Experiment gives ThTe (CsCl type, Pm-3m) a density of 10.63 g/cm³ (X-ray density).
Q: What does r2SCAN+rVV10 give for ThTe (P-6m2, #187)?
A: The D_calc is 9.47 g/cm^3, the energy above the convex hull of competing phases is 30 meV/atom, the cohesive energy per atom is 5.68 eV/atom and the D(EF) is 0.313 per eV per atom.

Task: estimate the r2SCAN+rVV10 result for BiBaK (P-62m, #189).
Answer: volume 44.3 Å³ per atom

Task: estimate the r2SCAN result for Ba2ThMn2As4 (C2/m).
Answer: volume 27.5 Å³ per atom

Q: What does r2SCAN+rVV10 give for Ag3TeI (Pc)?
A: The D_calc is 7.32 g/cm^3, the energy above the convex hull of competing phases is 28 meV/atom and the cohesive energy per atom is 2.82 eV/atom.

Task: estimate the r2SCAN result for AlGaCaSi2 (P3m1, #156).
Answer: volume 21.0 Å³ per atom

Q: What does PBE, from the optical spectrum give for Be4Na3As4 (P-6m2, #187) (wavelength: 1550, thickness: 10)?
A: The plasma frequency of the conduction electrons is 2.64 eV.

Q: What does r2SCAN give for SrCu (Cmcm)?
A: The total magnetic moment per atom is 0.00 μB/atom.

Task: estimate the r2SCAN+rVV10 result for IrPoI (C2/m, #12).
Answer: total magnetic moment per atom 0.00 μB/atom